m-hafnium dioxide, scandium–lithium defect pair (Sc_Hf–Li_i), charge +1, spin 1/2, about C1 symmetry, nucleus: O with 1 Li at 2.14 Å, 1 Sc at 2.19 Å and 2 Hf at 2.21 to 2.27 Å, with the most spin
functional: PBEsol on HSE06 geometries
¹⁷O isotropic hyperfine coupling constant: -18.3 MHz
A_dip(¹⁷O) (A∥ = A_iso + 2A_dip): -69.6 MHz
eQV_zz/h at the ¹⁷O nucleus: -7.23 MHz
site spin magnetisation (Voronoi-cell integration): 0.473 electrons